Computed values

r2SCAN+rVV10 run on non-crystalline In₂O₃, reaction In-O + CH3OH → In-OCH3 + H-O of one molecule with one In-O bond, reaction product at a typical 2.19 Å bond, attacked In 6-fold coordinated by O, leaving O bound to 4 In at 97°, 98° and 99° to the bond (remark: a learned potential made the glass; other bonds change too; the molecule splits at another bond first; the attacked bond doesn't fully break) finished: d(In–O) between the attacked and leaving atoms = 2.31 Å, interatomic distance from the attacked In center to the O of the reacting molecule = 2.49 Å, internuclear distance r from the transferred H to the O of the attacking molecule = 3.67 Å, d(O_leaving–H_transferred) = 1.01 Å